Crystal; Space group; System; Theory; Remark; Axial ⁴⁷Ti hyperfine coupling b (A∥ = a + 2b) [MHz]
HfZrO4; Pc; Ti on Hf's site, polar orthorhombic phase, Hf and Zr in alternate (001) planes, charge -1, spin 1/2, about C1 symmetry, nucleus: Ti with 7 O at 2.03 to 2.42 Å, part of the defect and with the most spin; r2SCAN on HSE06 geometries; "transition-metal guests' couplings missed their lab check; the orbital term is left out, and may be large; in a test radical the isotropic part was over 25% off the all-electron value"; 16.5
monoclinic hafnium oxide; P2_1/c; O vacancy complexed with a Ti dopant on a Hf site (VO–TiHf), charge 0, spin 1, on the O site with 3 Hf at a mean 2.08 Å, about C1 symmetry, nucleus: Ti with 6 O at 2.04 to 2.26 Å, part of the defect and with the most spin; PBEsol on HSE06 geometries; "transition-metal guests' couplings missed their lab check; the orbital term is left out, and may be large"; 7.13
β-Si3N4; P63/m; Ti on Si's site, charge -2, spin 1, about Cs symmetry, nucleus: Ti with 5 N at 1.96 to 2.67 Å, part of the defect and with the most spin; hybrid DFT (HSE06); "transition-metal guests' couplings missed their lab check; the orbital term is left out, and may be large"; 4.11
rutile (titanium dioxide); -; F dopant on an O site (FO), charge 0, spin 1/2, about Cs symmetry, nucleus: Ti with 5 O at 1.98 to 2.04 Å and 1 F at 2.08 Å, with the most spin; DD-PBE0 on HSE06 geometries; "hardly checked against measurements for such a metal; the orbital term is left out, and may be large"; 12.0